compound, space group, case, functional, theoretical maximum gap around the Fermi energy [eV], theoretical occupied-unoccupied gap [eV], total spin magnetic moment of the cell [Bohr magnetons], maximum spin magnetic moment on a single atom [Bohr magnetons]
Zr2TiGeO8, I-4, "Sb substituting for Ge, 1 in 4", HSE, 3.145, 1.137, 1, 0.180